monoclinic HfO8Si2Zr (C2/m) | HSEsol | computed band gap: 4.3 eV
monoclinic Al2GaInO6 (Cm), (010) in-plane biaxial strain of -1.5% | HSE06@PBE | computed band gap: 4.5 eV